DFT results

trigonal PbTiSbO6 [P-31c] by r²SCAN => nearest neighbours (Ti–O) 1.97 Å, nearest neighbours (Sb–O) 1.98 Å, nearest neighbours (Pb–O) 2.38 Å
Sc2Sn [Cmcm] by r²SCAN => nearest neighbours (Sc–Sn) 3.03 Å